Zr$_{2}$Cu$_{2}$Au [P4/mbm] was studied in r²SCAN, where its electric field gradient V$_{zz}$ at Au equals 30.1 ×10²¹ V/m², its electric field gradient asymmetry η at the gold nucleus equals 0.00, its absolute value of the nuclear quadrupole coupling constant of gold equals 399 MHz and its maximum gold nuclear quadrupole resonance (NQR) frequency equals 199 MHz. Within r²SCAN, La$_{4}$PtAg$_{2}$In [R$\bar{3}$m] is found to have an electric field gradient V$_{zz}$ at Pt of 20.1 ×10²¹ V/m² and an electric field gradient asymmetry η at the platinum nucleus of 0.00. ScIr$_{3}$Si$_{7}$ [R$\bar{3}$c] was studied in r²SCAN, where its electric field gradient V$_{zz}$ at Ir equals -10.0 ×10²¹ V/m² and its electric field gradient asymmetry η at the iridium nucleus equals 0.64. Within r²SCAN, Ba$_{8}$Pd$_{3}$Pt$_{2}$ [C2/m] is found to have an electric field gradient V$_{zz}$ at Pt of 3.88 ×10²¹ V/m² and an electric field gradient asymmetry η at the platinum nucleus of 0.70. Within r²SCAN, LiMg2OsH7 [P63/mmc] is found to have an electric field gradient V$_{zz}$ at Os of -0.23 ×10²¹ V/m², an electric field gradient asymmetry η at the osmium nucleus of 0.00, an absolute value of the nuclear quadrupole coupling constant of osmium of 4.78 MHz and a maximum osmium nuclear quadrupole resonance (NQR) frequency of 2.39 MHz. VNi2Ir [I-4m2] was studied in r²SCAN, where its electric field gradient V$_{zz}$ at Ir equals 0.30 ×10²¹ V/m², its electric field gradient asymmetry η at the iridium nucleus equals 0.00, its absolute value of the nuclear quadrupole coupling constant of iridium equals 5.86 MHz and its maximum iridium nuclear quadrupole resonance (NQR) frequency equals 2.93 MHz. Ta4AuZnC2 [P-6m2] was studied in r²SCAN, where its electric field gradient V$_{zz}$ at Au equals -41.5 ×10²¹ V/m², its electric field gradient asymmetry η at the gold nucleus equals 0.00, its absolute value of the nuclear quadrupole coupling constant of gold equals 548 MHz and its maximum gold nuclear quadrupole resonance (NQR) frequency equals 274 MHz. La$_{2}$Ag$_{3}$AuAl$_{4}$ [P$\bar{4}$m2] was studied in r²SCAN, where its electric field gradient V$_{zz}$ at Au equals -10.9 ×10²¹ V/m² and its electric field gradient asymmetry η at the gold nucleus equals 0.00. Within r²SCAN, Li2BiIrO6 [R3] is found to have an electric field gradient V$_{zz}$ at Ir of 2.74 ×10²¹ V/m² and an electric field gradient asymmetry η at the iridium nucleus of 0.00. Within r²SCAN, ZrPd$_{4}$Au$_{3}$ [I4/mmm] is found to have an electric field gradient V$_{zz}$ at Zr of -0.11 ×10²¹ V/m², an absolute value of the nuclear quadrupole coupling constant of zirconium of 0.482 MHz and a maximum zirconium nuclear quadrupole resonance (NQR) frequency of 0.145 MHz. Within r²SCAN, Gd3Mg3HgIn2 [P-62m] is found to have an electric field gradient V$_{zz}$ at Hg of -10.6 ×10²¹ V/m², an electric field gradient asymmetry η at the mercury nucleus of 0.23, an absolute value of the nuclear quadrupole coupling constant of mercury of 99.4 MHz and a maximum mercury nuclear quadrupole resonance (NQR) frequency of 50.2 MHz. Sr3PtZn2 [Pnma] was studied in r²SCAN, where its electric field gradient V$_{zz}$ at Pt equals 14.5 ×10²¹ V/m² and its electric field gradient asymmetry η at the platinum nucleus equals 0.21. RaOsF$_{6}$ [R$\bar{3}$m] was studied in r²SCAN, where its electric field gradient V$_{zz}$ at Os equals -51.1 ×10²¹ V/m², its electric field gradient asymmetry η at the osmium nucleus equals 0.00, its absolute value of the nuclear quadrupole coupling constant of osmium equals 1063 MHz and its maximum osmium nuclear quadrupole resonance (NQR) frequency equals 531 MHz. Within r²SCAN, Hf$_{5}$Mn$_{4}$Ir [P4/mmm] is found to have an electric field gradient V$_{zz}$ at Ir of -17.8 ×10²¹ V/m², an electric field gradient asymmetry η at the iridium nucleus of 0.00, an absolute value of the nuclear quadrupole coupling constant of iridium of 352 MHz and a maximum iridium nuclear quadrupole resonance (NQR) frequency of 176 MHz. Within r²SCAN, Y2Ni4IrAs3 [P-4m2] is found to have an electric field gradient V$_{zz}$ at Ir of -10.6 ×10²¹ V/m², an electric field gradient asymmetry η at the iridium nucleus of 0.00, an absolute value of the nuclear quadrupole coupling constant of iridium of 209 MHz and a maximum iridium nuclear quadrupole resonance (NQR) frequency of 104 MHz. Within r²SCAN, Sc2Pt2Si [C2/c] is found to have an electric field gradient V$_{zz}$ at Pt of 33.0 ×10²¹ V/m² and an electric field gradient asymmetry η at the platinum nucleus of 0.39. La$_{4}$Ru$_{2}$Pt [Cc] was studied in r²SCAN, where its electric field gradient V$_{zz}$ at Pt equals -16.2 ×10²¹ V/m² and its electric field gradient asymmetry η at the platinum nucleus equals 0.61. Within r²SCAN, Ba$_{3}$Pt$_{2}$Sn$_{3}$ [Cmcm] is found to have an electric field gradient V$_{zz}$ at Pt of 22.2 ×10²¹ V/m² and an electric field gradient asymmetry η at the platinum nucleus of 0.42. Within r²SCAN, Zr$_{4}$Ir$_{2}$N [Fd$\bar{3}$m] is found to have an electric field gradient V$_{zz}$ at Ir of 10.2 ×10²¹ V/m², an electric field gradient asymmetry η at the iridium nucleus of 0.00, an absolute value of the nuclear quadrupole coupling constant of iridium of 202 MHz and a maximum iridium nuclear quadrupole resonance (NQR) frequency of 101 MHz. monoclinic La6IrCl11 [C2/m] was studied in r2SCAN+rVV10, where its electric field gradient V$_{zz}$ at Ir equals 99.1 ×10²¹ V/m², its electric field gradient asymmetry η at the iridium nucleus equals 0.07, its absolute value of the nuclear quadrupole coupling constant of iridium equals 1954 MHz and its maximum iridium nuclear quadrupole resonance (NQR) frequency equals 978 MHz. Within r²SCAN, Cu$_{5}$Au$_{2}$Ga$_{2}$ [P$\bar{1}$] is found to have an electric field gradient V$_{zz}$ at Au of 12.5 ×10²¹ V/m², an electric field gradient asymmetry η at the gold nucleus of 0.57, an absolute value of the nuclear quadrupole coupling constant of gold of 165 MHz and a maximum gold nuclear quadrupole resonance (NQR) frequency of 86.8 MHz. Within r²SCAN, SrPt$_{2}$ZnGa$_{2}$ [P$\bar{3}$m1] is found to have an electric field gradient V$_{zz}$ at Pt of 10.8 ×10²¹ V/m² and an electric field gradient asymmetry η at the platinum nucleus of 0.00. Within r²SCAN, VPdAu [C2/c] is found to have an electric field gradient V$_{zz}$ at Au of -3.36 ×10²¹ V/m², an electric field gradient asymmetry η at the gold nucleus of 0.47, an absolute value of the nuclear quadrupole coupling constant of gold of 44.4 MHz and a maximum gold nuclear quadrupole resonance (NQR) frequency of 23.0 MHz. Within r²SCAN, Ti11Ir4Ga9 [Cmmm] is found to have an electric field gradient V$_{zz}$ at Ir of 16.2 ×10²¹ V/m², an electric field gradient asymmetry η at the iridium nucleus of 0.24, an absolute value of the nuclear quadrupole coupling constant of iridium of 320 MHz and a maximum iridium nuclear quadrupole resonance (NQR) frequency of 162 MHz. YbPt$_{2}$Si [Pnma] was studied in r²SCAN, where its electric field gradient V$_{zz}$ at Pt equals -18.2 ×10²¹ V/m², its electric field gradient asymmetry η at the platinum nucleus equals 0.81 and its electric field gradient asymmetry η at the silicon nucleus equals 0.07. Ca$_{3}$Au$_{2}$In$_{4}$ [C2/m] was studied in r²SCAN, where its electric field gradient V$_{zz}$ at Au equals 37.6 ×10²¹ V/m², its electric field gradient asymmetry η at the gold nucleus equals 0.03, its absolute value of the nuclear quadrupole coupling constant of gold equals 497 MHz and its maximum gold nuclear quadrupole resonance (NQR) frequency equals 248 MHz. HfRhAu [P4/nmm] was studied in r²SCAN, where its electric field gradient V$_{zz}$ at Au equals -19.4 ×10²¹ V/m², its electric field gradient asymmetry η at the gold nucleus equals 0.00, its absolute value of the nuclear quadrupole coupling constant of gold equals 257 MHz and its maximum gold nuclear quadrupole resonance (NQR) frequency equals 128 MHz. Within r²SCAN, Ba$_{3}$Pt$_{2}$Ga$_{4}$ [C2/m] is found to have an electric field gradient V$_{zz}$ at Pt of -17.8 ×10²¹ V/m² and an electric field gradient asymmetry η at the platinum nucleus of 0.65. Ca$_{3}$PtGa$_{3}$Sn$_{2}$ [P$\bar{6}$2m] was studied in r²SCAN, where its electric field gradient V$_{zz}$ at Pt equals -1.99 ×10²¹ V/m² and its electric field gradient asymmetry η at the platinum nucleus equals 0.00. RhIr$_{2}$Pt$_{6}$ [Fmmm] was studied in r²SCAN, where its electric field gradient V$_{zz}$ at Ir equals -2.23 ×10²¹ V/m², its electric field gradient asymmetry η at the iridium nucleus equals 0.35, its absolute value of the nuclear quadrupole coupling constant of iridium equals 44.1 MHz and its maximum iridium nuclear quadrupole resonance (NQR) frequency equals 22.5 MHz. Ca$_{3}$Pd$_{3}$Pt [Cmcm] was studied in r²SCAN, where its electric field gradient V$_{zz}$ at Pt equals 18.1 ×10²¹ V/m² and its electric field gradient asymmetry η at the platinum nucleus equals 0.83. Ir$_{2}$NbSi [Cmcm] was studied in r²SCAN, where its electric field gradient V$_{zz}$ at Ir equals 9.30 ×10²¹ V/m², its electric field gradient asymmetry η at the iridium nucleus equals 0.30, its absolute value of the nuclear quadrupole coupling constant of iridium equals 183 MHz and its maximum iridium nuclear quadrupole resonance (NQR) frequency equals 93.1 MHz.